DFT results

Crystal & Symmetry & Case & Method & Phonon contribution to the thermal conductivity along c at 300 K (Peierls–Boltzmann equation, GGA-PBEsol) [W/m·K] \\
\hline
ZnBa2S3 & Pnma & temperature: 300 & PBEsol & 1.62 \\
NiMgLa2O6 & R-3 & temperature: 300 & PBEsol & 2.49 \\
ordered CuGaSe0.5S1.5 & C2 & temperature: 300 & PBEsol & 11.42 \\
GaZnPS & R3m & temperature: 300 & PBEsol & 35.52 \\
ordered CuGa0.5Al0.5O2 & P-3m1 & temperature: 300 & PBEsol & 48.86 \\
Mg3HgTe4 & P-43m & temperature: 300 & PBEsol & 2.20 \\
BeCd3S4 & I-42m & temperature: 300 & PBEsol & 6.26 \\
half-Heusler SnPdTi & F-43m & temperature: 300 & PBEsol & 15.87 \\